Calculated properties

## F5RbSb (0 1 0) in P1
r²SCAN+rVV10 results
surface energy per unit area: 0.27 J/m²

## CdNZr3 (2 1 1) in Pm-3m
r²SCAN results
surface energy per unit area: 2.02 J/m²

## CdHg2STe2 (1 1 0) in Cmc2_1
r²SCAN+rVV10 results
surface energy per unit area: 0.28 J/m²

## Ba2GaPrS5 (1 1 0) in Fmmm
r²SCAN results
surface energy per unit area: 0.58 J/m²

## HfSb16Si7Zn8 (1 1 0) in I-4
r²SCAN results
surface energy per unit area: 0.76 J/m²

## Zn3Zr4 (11-23) in P6/mmm
r²SCAN results
surface energy per unit area: 1.74 J/m²

## Au3Ca2 (1 1 2) in Immm
r²SCAN results
surface energy per unit area: 0.73 J/m²

## C2TaV3 (0 3 1) in Imma
r²SCAN results
surface energy per unit area: 2.92 J/m²

## GePdTb (0 2 1) in Imm2
r²SCAN results
surface energy per unit area: 1.35 J/m²

## CdGe2P4Zn (1 0 3) in I-4
r²SCAN results
remark: may be polar
surface energy per unit area: 0.85 J/m²

## SiTa2V3 (11-20) in P6_3/mmc
GGA-PBEsol results
surface energy per unit area: 2.79 J/m²

## Mo3W2 (1 0 5) in I4/mmm
r²SCAN results
surface energy per unit area: 3.22 J/m²

## InO3Sc (10-17) in R-3
r²SCAN results
surface energy per unit area: 1.47 J/m²

## LaO4Sr (1 1 -1) in Cm
r²SCAN+rVV10 results
surface energy per unit area: 0.72 J/m²

## As2CuO6 (1 1 1) in C2/m
r²SCAN results
surface energy per unit area: 0.79 J/m²

## Zr4TiSiSb2 in I4/mcm, (110) surface
r²SCAN results
surface energy per unit area: 1.44 J/m²